Simulation summary

potassium strontium chloride KSrCl₃ [#62] | G₀W₀@r2SCAN | least direct gap by G0W0 from r2SCAN 8.62 eV | excess of the least direct gap over the band gap by G0W0 from r2SCAN 0.00 eV
mercury aluminum sulfide HgAl₂S₄ [#82] | r²SCAN | density 3.98 g/cm³ | energy above competing phases -34 meV/atom; vs measured: density = 4.08 g/cm³ (defect chalcopyrite, 298 K)